Simulation summary

* Cr2N3Nb [P-6m2, #187]: r²SCAN calculated bandgap energy 0.00 eV
* BaC4O4 [C2/m]: r2SCAN+rVV10 lowest zone-centre optical mode frequency 113 cm-1, maximum zone-center phonon frequency with LO-TO splitting 1818 cm-1
* olivine-type Al2MgS4: r²SCAN low-frequency dielectric constant 9.9
* Ca5I12Na2 [P-1, #2]: r²SCAN volume 41.3 Å3/atom